Simulation summary

With r2SCAN+rVV10, we obtain for CsBa2SnS4Cl (P2_1/c, monoclinic) a Cs 5p orbital occupancy per atom of 6.0, a barycentre of the filled part of the Cs 5p band referenced to the valence band edge Ev of -7.22 eV, a Ba 5p orbital occupancy per atom of 6.0, a barycentre of the filled part of the Ba 5p band referenced to the valence band edge Ev of -11.69 eV, a Sn 5s orbital occupancy per atom of 1.1 and a barycentre of the filled part of the Sn 5s band referenced to the valence band edge Ev of -7.92 eV. With r2SCAN meta-GGA, we obtain for Y2Au4CdIn (P4/mmm, tetragonal) an Y 4d orbital occupancy per atom of 2.3, a mean energy of the filled yttrium 4d states measured from the Fermi level of -2.90 eV, an Au 5d orbital occupancy per atom of 9.6, a mean energy of the filled gold 5d states measured from the Fermi level of -4.82 eV, a Cd 4d orbital occupancy per atom of 10 and a mean energy of the filled cadmium 4d states measured from the Fermi level of -9.13 eV. With r2SCAN+U, we obtain for K2Cu2OsO6 (R-3m, rhombohedral) a K 3p orbital occupancy per atom of 6.0, a barycentre of the filled part of the K 3p band referenced to the valence band edge Ev of -12.71 eV, a Cu 3d orbital occupancy per atom of 9.6, a barycentre of the filled part of the Cu 3d band referenced to the valence band edge Ev of -2.30 eV, an Os 5d orbital occupancy per atom of 4.8 and a barycentre of the filled part of the Os 5d band referenced to the valence band edge Ev of -6.06 eV. With r2SCAN meta-GGA, we obtain for TiTaNb (Fmm2, orthorhombic) a Ti 3d orbital occupancy per atom of 2.8, a mean energy of the filled titanium 3d states measured from the Fermi level of -1.12 eV, a Ta 5d orbital occupancy per atom of 4.1, a mean energy of the filled tantalum 5d states measured from the Fermi level of -1.68 eV, a Nb 4d orbital occupancy per atom of 4.4 and a mean energy of the filled niobium 4d states measured from the Fermi level of -1.64 eV. With r2SCAN meta-GGA, we obtain for GdAsO3 (P2_1/c, monoclinic) a Gd 5d orbital occupancy per atom of 1.1, a barycentre of the filled part of the Gd 5d band referenced to the valence band edge Ev of -3.69 eV, a Gd 4f orbital occupancy per atom of 7.1, a barycentre of the filled part of the Gd 4f band referenced to the valence band edge Ev of -3.93 eV, an As 4s orbital occupancy per atom of 1.1 and a barycentre of the filled part of the As 4s band referenced to the valence band edge Ev of -7.49 eV. Calculations on LiTlTeSe3 (Cmcm, orthorhombic) with r2SCAN+rVV10 yield a Se 4p orbital occupancy per atom of 4.6 and a mean energy of the filled selenium 4p states measured from the Fermi level of -2.12 eV. Calculations on Cs2VTeSe2 (C2/m, monoclinic) with r2SCAN+rVV10 yield a Te 5p orbital occupancy per atom of 4.8, a barycentre of the filled part of the Te 5p band referenced to the valence band edge Ev of -1.51 eV, a Se 4p orbital occupancy per atom of 4.8 and a barycentre of the filled part of the Se 4p band referenced to the valence band edge Ev of -2.45 eV. With r2SCAN meta-GGA, we obtain for Y2AgAu4Al3 (P-4m2, tetragonal) an Y 4d orbital occupancy per atom of 2.0, a mean energy of the filled yttrium 4d states measured from the Fermi level of -2.37 eV, an Ag 4d orbital occupancy per atom of 9.8, a mean energy of the filled silver 4d states measured from the Fermi level of -4.93 eV, an Au 5d orbital occupancy per atom of 9.6 and a mean energy of the filled gold 5d states measured from the Fermi level of -5.43 eV. Calculations on PdCuAl2 (P4/mmm, tetragonal) with r2SCAN meta-GGA yield a Pd 4d orbital occupancy per atom of 9.4, a mean energy of the filled palladium 4d states measured from the Fermi level of -4.37 eV, a Cu 3d orbital occupancy per atom of 9.7, a mean energy of the filled copper 3d states measured from the Fermi level of -4.22 eV, an Al 3p orbital occupancy per atom of 2.4 and a mean energy of the filled aluminum 3p states measured from the Fermi level of -4.50 eV. With r2SCAN meta-GGA, we obtain for YbSiO3 (Pm-3m, cubic) an Yb 5d orbital occupancy per atom of 0.8, a mean energy of the filled ytterbium 5d states measured from the Fermi level of -8.01 eV, an Yb 4f orbital occupancy per atom of 13.7, a mean energy of the filled ytterbium 4f states measured from the Fermi level of -0.14 eV, a Si 3p orbital occupancy per atom of 0.6 and a mean energy of the filled silicon 3p states measured from the Fermi level of -10.71 eV. With r2SCAN meta-GGA, we obtain for MgPtAg2 (P4/mmm, tetragonal) a Pt 5d orbital occupancy per atom of 9.4, a mean energy of the filled platinum 5d states measured from the Fermi level of -2.85 eV, an Ag 4d orbital occupancy per atom of 9.8 and a mean energy of the filled silver 4d states measured from the Fermi level of -5.15 eV. With r2SCAN meta-GGA, we obtain for YAsP4 (P2_1/m, monoclinic) a P 3p orbital occupancy per atom of 3.5 and a barycentre of the filled part of the P 3p band referenced to the valence band edge Ev of -3.70 eV.